In4Se3S [#10], nanosheet, layer count 1
functional: vdW-DF2
calculated band gap E_g: 1.44 eV

Co-Pt-Ni compound Co2Pt6Ni [#69], (010) face, 16.8 Å thick film
functional: r²SCAN
E_vac − E_F: 5.37 eV